First-principles data

Task: estimate the PBEsol+SOC result for hexagonal ZrMn6GaSi5 (space group P-6m2, No. 187).
Answer: magnetic moment 0.8 μB per atom

Q: What does v2-sregTM give for RaCrS2 (space group P4/nmm) (spins alternating (100) planes)?
A: The magnetic moment is 0.0 μB per atom.

Task: estimate the GGA-PBEsol result for monoclinic PrCO (space group C2/m, No. 12) (at the lattice parameters of LaCO).
Answer: magnetic moment 0.7 μB per atom

Q: What does LDA give for HfTiCoIn (space group P4mm)?
A: The magnetic moment is 0.0 μB per atom.

Task: estimate the r²SCAN result for cubic ScIrCoGe (space group F-43m, No. 216) (pressure: 15 GPa) (remark: doubtful: a reported test of magnetic order or of stability may not show what is said of it).
Answer: magnetic moment 0.3 μB per atom

Task: estimate the HSE result for rhombohedral BaNiS2O8 (space group R-3, No. 148) (at the lattice parameters of BaNiSe2O8).
Answer: magnetic moment 0.2 μB per atom

Task: estimate the HSE result for rhombohedral Ni2CoGaO6 (space group R3, No. 146) (biaxially strained by +1% in the (0001) plane).
Answer: magnetic moment 0.2 μB per atom

Task: estimate the rMS-RPBEl result for trigonal V3WSi2C6 (space group P3m1, No. 156) (ordered P3m1 structure with 8% unlike-atom pairs).
Answer: magnetic moment 0.0 μB per atom

Q: What does BEEF-vdW give for Fe2CoPd9 (space group P4/mmm)?
A: The magnetic moment is 1.0 μB per atom.

Q: What does GGA-PBEsol give for tetragonal Y2Ni3MnGe4 (space group P-4m2, No. 115)?
A: The magnetic moment is 0.2 μB per atom.

Q: What does r²SCAN give for tetragonal MnCo2Al5 (space group I4/mmm, No. 139)?
A: The magnetic moment is 0.2 μB per atom.

Q: What does CAM-B3LYP give for monoclinic Cu2P2O7 (space group P2_1/c, No. 14)?
A: The magnetic moment is 0.2 μB per atom.